Calculated properties

Calculations on the Hg–Hg pair (neutral atoms, isolated) (lowest electronic state found, relative to the separate atoms) with scalar-relativistic CCSD(T) (remark: not checked against measurements) yield a pair interaction energy at an interatomic distance of 1.4 Å of 76.51 eV, a pair interaction energy at an interatomic distance of 1.5 Å of 51.13 eV, a pair interaction energy at an interatomic distance of 1.6 Å of 33.96 eV, a pair interaction energy at an interatomic distance of 1.8 Å of 14.84 eV, a pair interaction energy at an interatomic distance of 2 Å of 6.469 eV and a pair interaction energy at an interatomic distance of 2.2 Å of 2.820 eV.
With transition-state theory on rev-vdW-DF2//r²SCAN+rVV10, we obtain for TiCl4 adsorbed on a full inhibitor layer of butanethiol (bound by BuSH → C4H9S* + ½ H2; 5.7 per nm²) on clean (0001) surface of ruthenium (1.57 nm² cell) (remark: not checked against measurements; with estimated vibrations) a molecular desorption activation energy from the local Arrhenius slope at 250 °C of 0.48 eV, a log10 of the molecular desorption rate constant in s⁻¹ at 150 °C of 10.5, a log10 of the molecular desorption rate constant in s⁻¹ at 250 °C of 11.6 and a log10 of the molecular desorption rate constant in s⁻¹ at 350 °C of 12.3.
Calculations on CH3N(CH3)CH2C(CH3)O on δ-Ni2Si(100), Ni-terminated, in the b < a < c axis setting with r²SCAN+rVV10//rev-vdW-DF2 (remark: the same calculation in rev-vdW-DF2 missed its lab check on binding energies) yield a harmonic ΔG_ads at 200 °C, 10 Pa of -0.76 eV, a harmonic ΔG_ads at 300 °C, 10 Pa of -0.44 eV and a harmonic ΔG_ads at 400 °C, 10 Pa of -0.13 eV.
Calculations on a Ta atom (in Cl3H3HfO4Ta; bonded to 4 O, and to O of the surface) of the adsorbed product of the step Ta-O-H* + HfCl4 → Ta-O-HfCl3* + HCl (earlier: TaCl5 binds at O-H and loses Cl as HCl, then H2O replaces the grafted group's Cl with OH, releasing HCl (four times)) on α-cristobalite SiO2 (101) with silanol number αOH = 4.9 nm⁻² (single silanols) (coverage 0.61 per nm²) with PBEsol ΔSCF on r²SCAN+rVV10 geometries (remark: its lab check passed, but had no case like this; its calibration, in a metal, may not carry over; the product may have lower forms; less sure for a transition metal in a compound) yield a Ta 4f7/2 core-level binding energy (CLBE, from the surface's pre-adsorption vacuum level, aligned to one measured peak) of 32.06 eV.
With ωB97X-D3(BJ), we obtain for gaseous PtBr3⁻ (singlet, anion of: platinum tribromide) a shortest central atom–ligand distance d(Pt–Br) of 2.343 angstrom, a longest Pt–Br distance from the central atom to a ligand of 2.405 angstrom, a smallest bromine–platinum–bromine angle of 96 deg and a θ_max(Br–Pt–Br) of 168 deg.
Calculations on a surface Mo atom (bonded to 2 O and 10 Mo, and to N of the adsorbate; 1.0 Å below the adsorbate-free surface's top heavy atom) beside intact adsorbed HfCp(NMe2)3 on Mo(110) slab with a p(2×1) array of O adatoms in threefold-coordinated hollows (½ monolayer) (coverage 0.89 per nm²) with r²SCAN+rVV10 (remark: at best metastable, as a reacted form is lower) yield a minimum bond distance r_min(Mo–O) of 2.07 angstrom, a Mo-O bond length (max) of 2.12 angstrom, a minimum Mo–Mo bond length of 2.52 angstrom, a maximum Mo–Mo bond length of 3.23 angstrom and a distance from surface Mo to the bonded N atom of the adsorbate of 2.45 angstrom.
Calculations on H_i in a-In-Ga-Zn-O (In:Ga:Zn = 4:2:3) (charge +1, as a hydroxyl whose O is bonded to Zn at 2.02 Å, In at 2.29 Å, Zn at 2.32 Å, with the next O 2.3 Å from H) with r2SCAN (remark: a learned potential made the glass; this method's wavenumbers just missed their lab check) yield a harmonic ν(O-H) of 3674 cm^-1, an O-H bond length of 0.970 angstrom and a net atomic charge of H from Bader analysis of 0.55 e.
With RPBE//r²SCAN+rVV10, we obtain for MoO2Cl2 adsorbed on bare Pt(111) (1.07 nm² cell) (remark: not checked against measurements; its electronic state is in doubt; the adsorbed molecule has a nearly broken bond) an adsorption energy for molecular (undissociated) adsorption, negative if favorable of 0.47 eV.